First-principles data

Calculations on the (112̄0) surface plane of Fe₂Ni₂AsP in R3̄m, no. 166 (3.7 Å film) with DFT-PBEsol yield a WF of 4.63 eV.

Calculations on the (010) surface plane of lead tin sulfide PbSnS₂ in Amm2, no. 38 (8.1 Å film) with HSE06@PBE yield a computed band-gap energy of 1.72 eV. Measurements on bulk PbSnS2 (Pnma) find an optical gap of 1.05 eV.

Calculations on Ta₂NbAsO₁₀ in Amm2, no. 38 with MACE-MPA-0 (machine-learned potential) yield a volume per atom of 16.6 Å³/atom.

Calculations on the (001) surface of Ta3Ge4Si2 in C2 (20.0 Å film) with DFT (LDA) (remark: doubtful: it includes the strain energy of another functional's geometry) yield an E_surf of 2.40 J/m².

Calculations on the (010) surface of GeSiO4 in Cmmm (12.4 Å film) with DFT-PBE yield an E_surf of 0.89 J/m².

Calculations on the (100) surface plane of Ni-Al compound NiAl₅ in C2/m, no. 12 (13.3 Å film) with PET-OMat-S (machine-learned potential) yield an E_surf of 0.67 J/m².

Calculations on the (110) surface plane of tetragonal SiS₂ (13.6 Å film) with DFT-PBEsol yield an E_surf of 0.70 J/m².

Calculations on the (010) surface plane of Co₂AsSb in Cm, no. 8 (16.4 Å film) with DFT-r2SCAN yield a DOS within ~0.2 eV of E_F of 0.646 states/eV per atom.

Calculations on the (112̄0) surface plane of Al₂AsBi in R3m, no. 160 (8.5 Å film) with PBE+D3(BJ) (remark: doubtful: it includes the strain energy of another functional's geometry) yield an E_surf of 0.60 J/m².

Calculations on PtPd₃Ge₂Si₂ in Pm, no. 6 with PET-OMat-S (machine-learned potential) yield a formation energy per atom of -0.49 eV per atom.

Calculations on a neutral P monovacancy (next to 2 Al and 2 Ga) in Ga₄AlP₃As₂ in Cm, no. 8 (30-atom cell) with PBE+D3(BJ) (remark: doubtful: the moment doesn't fit the electron count, so bands are partly filled on this k-mesh) yield a computed largest spacing between adjacent energy levels near the Fermi level of 0.203 eV and a computed gap between the highest occupied and lowest unoccupied levels of 0.000 eV.

Calculations on a neutral Ga monovacancy in Ga₄SbAs₃ in P4̄3m, no. 215 (32-atom cell, from the pure elements) with MACE-MPA-0 (machine-learned potential) yield a defect formation enthalpy ΔH_f of 1.55 eV.

Calculations on a S dopant on a N site in indium aluminum nitride InAlN₂ in R3̄m, no. 166 (1 in 14) with DFT-r2SCAN yield a computed largest spacing between adjacent energy levels near the Fermi level of 1.740 eV and a computed gap between the highest occupied and lowest unoccupied levels of 0.000 eV. Experimentally, Al0.5In0.5N (alloy, wurtzite, P63mc) has an optical gap of 2.56 eV (film, sputtered on sapphire, degenerate n-type 10^20-10^21 cm-3, Burstein-Moss shifted).

Calculations on the (110) surface plane of molybdenum arsenide MoAs in I4₁md, no. 109 (4.7 Å film) with PET-OMat-S (machine-learned potential) yield an E_surf of 1.20 J/m².

Calculations on Hg6S5I in P1 (close pair) with DFT-r2SCAN (remark: doubtful) yield a binding energy E_b of the defect pair (negative for attraction) of -1.208 eV.

With DFT-PBE, we obtain for Cd₂Zn₃S₄Te in R3m, no. 160 (remark: without LO-TO splitting) a highest-frequency Γ mode without LO–TO splitting of 315 cm⁻¹.

With DFT-PBEsol, we obtain for the (100) surface plane of palladium nickel germanide PdNiGe₂ in Pmn2₁, no. 31 (3.5 Å film) an E_surf of 1.30 J/m².

Calculations on the (010) surface plane of Pt-Cu compound PtCu₃ in C2/m, no. 12 (4.1 Å film) with DFT-PBEsol yield a WF of 4.83 eV.

With DFT (LDA), we obtain for the cadmium copper aluminum oxide CdCuAl₄O₈ in F4̄3m, no. 216 a highest spin magnetic moment among all atomic sites of 0.591 Bohr magnetons.

With AM05, we obtain for a B dopant on a Be site in sodium beryllium antimonide NaBeSb in P6₃/mmc, no. 194 (under -1.6% of biaxial strain in the (0001) plane, 1 in 8) (remark: doubtful: the moment doesn't fit the electron count, so bands are partly filled on this k-mesh) a net μ_spin per cell of 0.778 Bohr magnetons and a highest spin magnetic moment among all atomic sites of 0.135 Bohr magnetons.

Calculations on the (100) surface plane of ferrotapiolite (FeTa₂O₆) (7.2 Å film) with PET-OMat-S (machine-learned potential) yield an E_surf of 0.93 J/m².

Calculations on the (001) surface of Cu in Fm-3m (10.9 Å film) with CHGNet 0.3.0 (machine-learned potential) yield an E_surf of 1.02 J/m². Experimentally, Cu (Fm-3m) has a mean surface energy of 1.72 J/m² (at melting point).

With PBE+D3(BJ), we obtain for a neutral S monovacancy (site 4 of 4) in tungsten molybdenum sulfide W₃MoS₈ in Imm2, no. 44 (24-atom cell) an avg. 1NN radial relaxation around the defect (+ outward, − inward) of -0.031 Å and a max. displacement of host atoms of 0.041 Å.

With DFT-PBE, we obtain for a neutral Ge antisite on the Sn site (next to 3 Ge and 1 Sn) in Ge₂Sn₃ in C2/m, no. 12 (30-atom cell, Sn-rich) a defect formation enthalpy ΔH_f of 0.12 eV.

Calculations on the (10-10) surface of Cd3Zn3TeS2Se3 in P31m (12.6 Å film) with PET-OMAD-S (machine-learned potential) yield an E_surf of 0.32 J/m².

Calculations on the (100) surface plane of Y-Pd-Pb compound Y₂Pd₂Pb in P4/mbm, no. 127 (7.7 Å film) with rev-vdW-DF2 yield a WF of 3.51 eV.

With DFT-PBEsol, we obtain for the zirconium molybdenum phosphide ZrMoP₂ in P6̄m2, no. 187 (remark: doubtful) a DOS within ~0.2 eV of E_F of 0.190 states/eV per atom.

With DFT-PBEsol, we obtain for the Mg-In-Pt-Zn compound MgInPt₂Zn₂ in Imm2, no. 44 a DOS within ~0.4 eV of E_F of 0.289 states/eV per atom and an energy of mixing ΔE_mix (reference states: MgPtZn and InPtZn, both in space group Imma) of -37.38 meV/atom.

Calculations on TlGaTeSe in Ima2, no. 46 with DFT-PBEsol yield an average distance from Se to its 2 nearest neighbors of 2.446 Å.

Calculations on a neutral Te vacancy (site 2 of 4) in WMoTe4 in P21/m (24-atom cell, from the pure elements) with PET-OMAD-S (machine-learned potential) (remark: doubtful: it includes the strain energy of another functional's geometry) yield a defect formation enthalpy ΔH_f of 2.10 eV.

Calculations on the (101̄0) surface plane of cobalt silver antimonide CoAgSb₂ in P3̄m1, no. 164 (7.0 Å film) with DFT-PBEsol yield a computed band-gap energy of 0.00 eV.

With revPBE, we obtain for Ta substituting for W in W2ReO9 in P-3m1 (25% Ta) a DOS within ~0.4 eV of E_F of 0.114 states/eV per atom.